| crystal | case | functional | remark | energy of the heaped or upright form relative to the flat-lying form [eV] |
|---|---|---|---|---|
| a 3-atom Nb cluster on β-Si3N4(10-10) with 4.5 NH2 and 4.5 NH per nm² | unreacted with the surface | PBEsol | the same calculation in r2SCAN+rVV10 missed its lab check; may include a change of the surface itself; rests on an intact structure that is metastable against reacting with the surface; the flat form isn't level | 0.59 |
| 2-atom silver nucleus on the clean RuAl(110) surface | prior to any reaction with the substrate | r2SCAN+rVV10 | this method missed its lab check; the program warned about an electronic state; the slab's magnetism may be an artefact | 1.87 |